Simulation summary

HSE06 run on interstitial-type H defect near the boundary of non-crystalline ZrO2 on non-crystalline Al2O3, 0.3 Å inside a-Al2O3 from interface 2, coordinated by 1 O (q = +1) or 2 Zr (q = -1) (remark: one site in one model; a metastable level; the H stays a proton, with its electrons on the stack's own atoms; this method missed its lab check) finished: (+1/0) charge transition level above the a-ZrO2 VBM = 4.71 eV, (+1/0) charge transition level below the CBM of amorphous ZrO2 = 0.35 eV, (+1/0) charge transition level above the a-Al2O3 VBM = 4.32 eV, (+1/0) charge transition level below the CBM of amorphous Al2O3 = 1.12 eV, (0/-1) charge transition level above the a-ZrO2 VBM = 2.42 eV, (0/-1) charge transition level below the CBM of amorphous ZrO2 = 2.64 eV